Computed values

Calculations on a Cl atom (in Cl5Si2; bonded to Si; one of 5 alike) of the adsorbed product of the step O-H* + Si2Cl6 → O-Si(SiCl3)Cl2* + HCl (SiCl3 = trichlorosilyl) on amorphous Al2O3 bearing 7.2 OH groups per square nanometer (adsorbate coverage of 0.90 per nm²) with r2SCAN+rVV10 (remark: one small patch, and a learned potential made the glass; the surface is metastable, as it has a lower form; the product may have lower forms) yield a bond length Cl-Si of 2.04 Å and a height above the adsorbate-free surface's top heavy atom of 3.3 Å. With PW6B95-D3(BJ)//ωB97X-D3(BJ), we obtain for the gas-phase ligand exchange via proton transfer Ti(CH3)Cl3 + (CH3)3CNH2 → Ti((CH3)3CNH)Cl3 + CH4 (remark: the same calculation in ωB97M-V missed its lab check on activation energies) an activation enthalpy at 298 K (from separated reactants, singlet path) of 61.0 kJ/mol. Calculations on the reaction HCl* → Cl* + H* on Si-terminated Mo3Si(110) precovered with 11.8 O per nm² (in-plane cell area 1.35 nm²) with harmonic transition-state theory on RPBE//rev-vdW-DF2 (remark: the layer has a lower arrangement that the search missed; the surface itself rearranges) yield a log10 of the reaction probability per collision from the gas (300 °C, if the layer doesn't block it) of -8.2. Calculations on an O atom (of a hydroxyl; neighbours In at 2.06 Å (which has 6 O), In at 2.42 Å (5 O); H at 0.983 Å; 0.98 Å from the defect) at interstitial H (charge +1; as a hydroxyl; nearest metals Ga at 2.4 Å, In at 2.6 Å, Zn at 2.9 Å, In at 3.1 Å and In at 3.2 Å) in a-InGaZnO (In:Ga:Zn = 5:1:6) (smeared by 1 eV, energy axis anchored to the peak position measured for ZnO) with r2SCAN with half a core hole (remark: such values missed their lab check; a learned potential made the glass) yield an onset of the O K-edge absorption (where the cross-section reaches 0.25 Mb) of 532.49 eV, a centroid of the O K-edge absorption (over 528 to 548 eV) of 539.65 eV, a peak energy of the O K-edge absorption (1st of 3 peaks) of 533.8 eV, a peak energy of the O K-edge absorption (2nd of 3 peaks) of 538.2 eV and a peak energy of the O K-edge absorption (3rd of 3 peaks) of 540.1 eV. With HSE06 ΔSCF, we obtain for a Si atom (bonded to 3 O at 1.63 to 1.65 Å and 1 Si at 2.47 Å; 1.4 Å from the defect's centre; 5.9 Å into the amorphous SiO2 from the other interface) at an O vacancy (charge 0; 5.6 Å into the amorphous SiO2 from the interface) in a stack of SiO2-capped Si0.75Ge0.25(001) pseudomorphically strained to silicon (remark: atoms' shifts narrowly missed their lab check; one small model of the interface; the alloy is an ordered stand-in; the frozen core made Si's shifts 12% too large in test molecules; includes this model's interface dipole) a core-level Si 2p binding-energy shift (relative to the mean line inside the Si0.75Ge0.25 without the defect) of 3.58 eV. Calculations on gaseous MgI2 (name: magnesium diiodide) with binary-encounter-Bethe (BEB) theory on G0W0 levels//ωB97X-D3(BJ) (remark: not checked against measurements) yield a total electron-impact ionization cross section at 12 eV of 1.79 Å², a total electron-impact ionization cross section at 15 eV of 4.91 Å², a total electron-impact ionization cross section at 20 eV of 8.57 Å², a total electron-impact ionization cross section at 30 eV of 12.4 Å², a total electron-impact ionization cross section at 50 eV of 14.1 Å² and a total electron-impact ionization cross section at 70 eV of 13.5 Å². Calculations on a single Ni adatom at a B step (with a triangular microfacet) of Ag(111) with GGA-PBEsol yield an energy at the step's foot relative to the terrace of -0.786 eV. With HSE06 on r2SCAN geometries, we obtain for an O atom (bonded to 1 In, 1 Ga and 1 Zn; 3.23 Å from the defect) at interstitial H (charge -1; as H on metal; nearest metals In at 1.8 Å, Ga at 2.2 Å, Ga at 2.5 Å, Ga at 2.7 Å and In at 2.8 Å) in a-InGaZnO (In:Ga:Zn = 1:4:1) (remark: such values missed their lab check; a learned potential made the glass; usually not the lowest form at this charge; includes a lasting rearrangement of the glass) a quadrupole coupling C_Q of ¹⁷O of 4.95 MHz. With PBE0-D3(BJ) on r2SCAN+rVV10 geometries, we obtain for one Ar atom in amorphous Y2O3 (remark: not checked against measurements; a learned potential made the glass) a solution energy at the lowest site (from the free gas, negative if bound, median over 5 cells) of 0.96 eV. With CCSD(T)//ωB97X-D3(BJ), we obtain for the gas-phase dissociative ionization e⁻ + SnCl2(NMe2) → SnCl2 + NMe2⁺ (rearranged) + 2 e⁻ (remark: not checked against measurements) a thermochemical threshold energy at 0 K of 6.78 eV. With r2SCAN ΔSCF on r2SCAN+rVV10 geometries, we obtain for a C atom (in C14H17Ru; bonded to H and 2 C, and to 3 Ta of the surface) of reacted Ru(EtCp)2 (split into C14H17Ru (on Ta) and H (on Ta)) on bare Ta(110) (coverage 0.81 per nm²) (remark: its lab check passed, but had no case like this; other products may be lower) a core-level C 1s binding energy (from the Fermi level, calibrated to one measured line) of 284.51 eV. Calculations on antipolar orthorhombic (Pbca) ZrO2 with Y on 6.25% of the cation sites and Cl on 3.12% of the anion sites (stress-free, one quasi-random Zr30Y2O62Cl2 cell) with r2SCAN+rVV10 yield a volume per cation site of 34.56 Å³. Calculations on Be on In's site next to a vacancy of P in zinc-blende InP (F-43m) (charge +2, C3v symmetry, local vibrational mode: the 3rd highest of 4 found about its light atoms, in a phonon gap) with PBEsol at r2SCAN's lattice (remark: its lab check passed, but had no case like this; the defect has a further local mode, which wasn't calculated; further local modes may be missing) yield a harmonic wavenumber (64-site cell, one k-point) of 250 cm-1. Calculations on the point defect I(As) in ordered AlSb0.125As0.875 (F-43m) (ordered alloy, Wyckoff position 4b, coordinated by 4 Al at an average distance of 2.48 Å) with r²SCAN yield a unpaired electrons (charge +2) of 0.0, a unpaired electrons (charge +1) of 1, a unpaired electrons (charge 0) of 0.0 and a local moment on the I atom (charge +1, in its PAW sphere) of 0.00 μB. With r2SCAN+rVV10, we obtain for the reaction Ge-O + HCl → Ge-Cl + H-O of one molecule with one Ge-O bond in non-crystalline GeO2 (single 1.75 Å bond picked for low TS energy, attacked Ge 4-fold coordinated by O, leaving O 2-fold coordinated by Ge, bond angle at that O 128°) (remark: this method missed its lab check on reaction energies; a learned potential made the glass) a reaction energy (from the free gas and the empty glass, negative if favourable) of -0.41 eV. With optB88-vdW//rev-vdW-DF2, we obtain for Co(tmeda)Cl2 adsorbed on Co/Si-terminated CoSi2(110) (tmeda: tetramethylethylenediamine) (remark: the same calculation in rev-vdW-DF2 missed its lab check on binding energies; some starts fell apart, so it may be short-lived) a harmonic free energy of adsorption at 10 Pa (200 °C) of -0.81 eV, a harmonic free energy of adsorption at 10 Pa (300 °C) of -0.49 eV and a harmonic free energy of adsorption at 10 Pa (400 °C) of -0.17 eV. Calculations on an In atom (bonded to 6 O at 2.16 to 2.29 Å) in a-InGaZnO (In:Ga:Zn = 2:3:1) (quenched structure 4, no defects) with HSE06 on r2SCAN geometries (remark: such values missed their lab check, which had only other elements; a learned potential made the glass) yield a quadrupole coupling C_Q of ¹¹⁵In of -123 MHz. With GGA-PBEsol, we obtain for a single Y adatom on the Ru(10-10) surface (remark: the same calculation in r2SCAN+rVV10 missed its lab check on barriers) a hopping diffusion barrier in the easiest direction of 0.112 eV and a hopping diffusion barrier in the second easiest direction of 1.167 eV. Calculations on an O atom (bonded to 2 Ga and 1 Zn; 3.58 Å from the defect) at interstitial H (charge +1; as a hydroxyl; nearest metals Ga at 2.4 Å, Ga at 2.4 Å, Ga at 2.8 Å, Zn at 2.9 Å and Ga at 3.0 Å) in amorphous GaZnO_x (Ga/Zn = 5/1) with r²SCAN (remark: not checked against measurements; a learned potential made the glass; without the cell's charged background, about 0.2 eV higher per unit of positive charge; with the core hole its sign may differ) yield an initial-state O 1s binding-energy shift (relative to its element's mean in the defect-free film) of 0.16 eV and an initial-state O 1s binding-energy shift (relative to the same atom without the defect) of 0.16 eV. Calculations on the reaction Si-H* + Al2Me6 → Si-Al2Me5* + CH4 (ligand exchange on a hydrogen-ended surface) on Si(100)-(2×1), with one H on each dimer atom (1.18 nm² cell) with r2SCAN+rVV10 (remark: not checked against measurements) yield an activation barrier (from the adsorbed state) of 1.61 eV, a transition-state energy (relative to the separated reactants) of 1.12 eV, a reverse barrier (from the adsorbed products) of 2.11 eV and an overall barrier (largest rise from any state to a later one, desorption included) of 1.61 eV. Calculations on the reaction Ir(MeCp)(cod)* → Ir(cod)* + (MeCp)* on Ir(111) precovered with 5.0 O per nm² (1.61 nm² cell, cod: 1,5-cyclooctadiene) with rev-vdW-DF2 (remark: the barrier may be too high, as the path starts above the reactants' lowest state; the saddle is mainly another motion than the bond's breaking) yield a Ir-C distance in the transition state (breaking bond) of 2.26 Å, a magnitude of the transition state's imaginary frequency (rigid slab) of 47 cm-1, a net Bader charge on the adsorbate in the transition state of 0.58 e and a zero-point correction to the forward barrier of -0.14 eV. With PBEsol on HSE06 geometries, we obtain for the S(N)–Ti(Al) center in wurtzite AlN (P6_3mc) (charge +1, spin 1/2, about Cs symmetry, nucleus: N with 3 Al at 1.88 to 1.91 Å and 1 Ti at 1.91 Å, 1.91 Å from the atom with the most spin) an isotropic ¹⁴N hyperfine coupling a of -2.41 MHz, an axial ¹⁴N hyperfine coupling b (A∥ = a + 2b) of 0.28 MHz, a quadrupole coupling eQVzz/h of ¹⁴N of -1.13 MHz and a net spin on the atom (in its Voronoi cell) of -0.007 electrons. With r²SCAN, we obtain for an unsupported 1.13-nm-thick nanosheet with (11-20) faces, made of molybdenum phosphide (MoP) (P-6m2) (7 layers of atoms, upper face decorated with ordered nitrogen adatoms (5.6 nm⁻²), J ∥ [0001], T = 300 K) (remark: not checked against measurements; magnetic here, unlike the bulk, perhaps spuriously; functionals differ widely on its moments) a ballistic conductance per width (Fermi level shifted by -0.2 eV) of 6.61 G₀/nm, a ballistic conductance per width (Fermi level shifted by -0.1 eV) of 5.60 G₀/nm, a ballistic conductance per width (Fermi level shifted by +0.1 eV) of 6.18 G₀/nm and a ballistic conductance per width (Fermi level shifted by +0.2 eV) of 6.17 G₀/nm. With LAK ΔSCF on r2SCAN geometries, we obtain for a metal with a share of the trapped electrons at an O vacancy holding one H (charge -1; with two electrons trapped on metals) in low-density a-InGaZnO4 model with ρ = 5.53 g·cm⁻³ (remark: not checked against measurements; a learned potential made the glass; without the cell's charged background, about 0.2 eV higher per unit of positive charge; some sites may ionize in a larger cell; some sites include a lasting rearrangement of the glass; most sites are probably less stable than at charge +1) a core-level Ga 2p binding-energy shift (relative to its element's mean in the defect-free film, mean over 5 sites where that is Ga) of -0.82 eV, a core-level Ga 2p binding-energy shift (relative to its element's mean in the defect-free film, lowest of 5 sites where that is Ga) of -1.25 eV and a core-level Ga 2p binding-energy shift (relative to its element's mean in the defect-free film, highest of 5 sites where that is Ga) of -0.38 eV.